Calculated properties

With r2SCAN, we obtain for interstitial Sc in In2Mo3O12 [Pbcn] (remark: with one In atom pushed out of its site, with the framework broken) a binding energy for single-Sc insertion of 3.94 eV.